| Compound | Method | Remark | Work of separation [J/m²] |
|---|---|---|---|
| cubic LaPd3(110) deposited on monoclinic TiS3(001) | r²SCAN+rVV10 | this method failed a lab check: work of separation | 1.75 |